Calculated properties

GeSiO4 [P21]
functional: r²SCAN
effective mass of electrons: 0.55 m_e

Hf1 O8 Ti2 Zr1 [No. 89]
functional: r²SCAN
effective mass of electrons: 3.29 m_e

Ba2 O9 Sn1 Sr1 Zr2 [No. 156], (0001)-plane biaxial strain: +2%
functional: GGA-PBE
effective mass of electrons: 0.79 m_e

Cd1 S2 Te2 Zn3 [No. 35]
functional: AM05
effective mass of electrons: 0.11 m_e

Ca1 O6 Sr1 Ti2 [No. 99]
functional: WC
remark: doubtful
effective mass of electrons: 0.56 m_e

As1 B6 N5 [No. 155]
functional: rev-vdW-DF2
effective mass of electrons: 0.75 m_e

Li2 Mg2 N1 P1 [No. 160]
functional: PBE+D3(BJ)
effective mass of electrons: 0.17 m_e

Cd1 Mg2 O4 Zn1 [No. 6]
functional: LDA
effective mass of electrons: 0.22 m_e

BaSrZr2O6 [Cmmm]
functional: GGA-PBE
effective mass of electrons: 0.53 m_e

Al6 As5 Sb1 [No. 156]
functional: GGA-PBE
effective mass of electrons: 0.32 m_e

K2 Mg1 O4 Si1 [No. 216]
functional: GGA-PBE
effective mass of electrons: 0.46 m_e

Mg3 Se4 Zn1 [No. 156]
functional: r²SCAN
effective mass of electrons: 0.19 m_e